First-principles data

We ran PBE on an alpha-SnS(010) slab (t$_{film}$ = 6.0 Å) and found that its mean distance to the closest neighbouring atom is 2.508 Å, its height difference between the highest and lowest nuclei in the film is 3.793 Å and its closest atom–atom distance is 2.422 Å.